First-principles data

rMS-RPBEl run on orthorhombic La2CuOsSi6 (space group Amm2) finished: average DOS within approximately ±0.4 eV of the Fermi level = 0.326 states/eV per atom
AM05 run on monoclinic BaMgPdZn (space group Cm) finished: average DOS within approximately ±0.4 eV of the Fermi level = 0.556 states/eV per atom
HSE06+D3(BJ) run on V2TeSe3 (space group P-3m1) finished: average DOS within approximately ±0.4 eV of the Fermi level = 0.225 states/eV per atom, DOS spin polarization near E_F = 34.73 %, largest atomic spin magnetic moment = 1.593 μ_B
DFT (PBEsol) run on monoclinic Lu2SbTe (space group C2/m) finished: average DOS within approximately ±0.4 eV of the Fermi level = 0.377 states/eV per atom, Γ-point frequency of the computational cell's topmost phonon branch = 162.8 cm⁻¹